| Crystal | Case | Method | Remark | Result |
|---|---|---|---|---|
| amorphous In-Zn-O with In:Zn = 2:1 | O atom (bonded to 3 In and 1 Zn; 3.85 Å from the defect) at interstitial H (charge -1; as a hydroxyl; nearest metals In at 2.2 Å, In at 2.5 Å, Zn at 2.5 Å, In at 2.9 Å and Zn at 3.2 Å) | HSE06 on r²SCAN geometries | such values missed their lab check; a learned potential made the glass; it may ionize in a larger cell; metals trap two of the electrons, and in HSE06 such forms are almost never as stable as charge +1 | nuclear quadrupole coupling constant C_Q of ¹⁷O 2.01 MHz |
| amorphous In-Ga-Zn oxide (In:Ga:Zn = 10:1:1) | O atom (bonded to 3 In and 1 Ga; 2.70 Å from the defect) at an O vacancy holding two H (charge +2; as one H on metal and a hydroxyl; the missing O was bonded to 3 In and 1 Ga; nearest metals Ga at 1.8 Å, In at 2.2 Å, In at 2.5 Å, In at 2.8 Å and In at 3.6 Å) | r2SCAN meta-GGA | such values missed their lab check; a learned potential made the glass; includes a lasting rearrangement of the glass | nuclear quadrupole coupling constant C_Q of ¹⁷O -2.80 MHz; asymmetry ηQ of the quadrupole coupling tensor 0.12 |
| amorphous Ga-Zn oxide (Ga:Zn = 1:5) | O atom (bonded to 3 Ga; 3.53 Å from the defect) at interstitial H (charge -1; as a hydroxyl; nearest metals Ga at 2.3 Å, Zn at 2.6 Å, Zn at 2.7 Å, Ga at 2.7 Å and Ga at 3.4 Å) | HSE06 on r²SCAN geometries | such values missed their lab check; a learned potential made the glass; metals trap two of the electrons, and in HSE06 such forms are almost never as stable as charge +1 | nuclear quadrupole coupling constant C_Q of ¹⁷O 5.25 MHz |
| amorphous In-Ga-Zn oxide (In:Ga:Zn = 2:3:1) | O atom (of a hydroxyl; neighbours Ga at 2.05 Å (which has 6 O), Ga at 2.12 Å (5 O), In at 2.25 Å (5 O); H at 0.972 Å; 0.97 Å from the defect) at an O vacancy holding two H (charge +2; as one H on metal and a hydroxyl; the missing O was bonded to 2 In and 2 Ga; nearest metals Ga at 1.9 Å, Ga at 2.4 Å, In at 2.5 Å, In at 3.0 Å and In at 3.4 Å) | LAK on r²SCAN geometries | such values missed their lab check; a learned potential made the glass | nuclear quadrupole coupling constant C_Q of ¹⁷O -5.59 MHz; asymmetry ηQ of the quadrupole coupling tensor 0.50 |